Calculated properties

HSE06 gives technetium substituting for gallium in β-gallium oxide in C2/m (charge +3, spin 1/2, on the Ga site with 4 O at a mean 1.84 Å, about Cs symmetry, nucleus: O with 1 Tc at 1.73 Å and 2 Ga at 2.19 to 2.20 Å, 1.73 Å from the atom with the most spin) a spin-up minus spin-down p occupation in the atom's PAW sphere of 0.054 electrons.

rev-vdW-DF2 predicts that Ir(hfac)* → Ir* + hfac* over Ir(100), hfac being hexafluoroacetylacetonate (hfac: hexafluoroacetylacetonate) (remark: this method puts whole depositions too far uphill) has an energy of reaction with all species adsorbed separately of -0.15 eV.